First-principles data

Calculations on Mg2AlGe2P5 in C2221 with the Wannier-Mott model (on r²SCAN's masses and permittivity) (remark: by the Wannier-Mott model) yield a calculated binding energy of the exciton associated with the optical gap of 0.05 eV.
With the Wannier-Mott model (on r²SCAN's masses and permittivity), we obtain for CdAg2SiTeS3 in Cm (remark: by the Wannier-Mott model) a calculated binding energy of the exciton associated with the optical gap of 0.04 eV.
Calculations on Na3As in P63cm with the Wannier-Mott model (on r²SCAN's masses and permittivity) (remark: by the Wannier-Mott model) yield a calculated binding energy of the exciton associated with the optical gap of 0.02 eV.
Calculations on RbTh2(AsO4)3 in C2/c with G0W0 with the Bethe-Salpeter equation (from r²SCAN) yield a calculated binding energy of the exciton associated with the optical gap of 0.62 eV.
Calculations on Pb2HfO6 in Pbcn with the Wannier-Mott model (on r²SCAN's masses and permittivity) (remark: by the Wannier-Mott model) yield a calculated binding energy of the exciton associated with the optical gap of 0.09 eV.
With the Wannier-Mott model (on r²SCAN's masses and permittivity), we obtain for Au3Mg2SbO6 in C2/m (remark: by the Wannier-Mott model) a calculated binding energy of the exciton associated with the optical gap of 0.18 eV.
With the Wannier-Mott model (on r²SCAN's masses and permittivity), we obtain for Ga2S3 in I-42d (remark: by the Wannier-Mott model) a calculated binding energy of the exciton associated with the optical gap of 0.08 eV.
With the Wannier-Mott model (on r²SCAN's masses and permittivity), we obtain for W2TeI2 in Cmcm (remark: by the Wannier-Mott model) a calculated binding energy of the exciton associated with the optical gap of 0.03 eV.
With the Wannier-Mott model (on r²SCAN's masses and permittivity), we obtain for ScHo3Li4Te8 in R-3m (remark: by the Wannier-Mott model; 4f levels left out) a calculated binding energy of the exciton associated with the optical gap of 0.04 eV.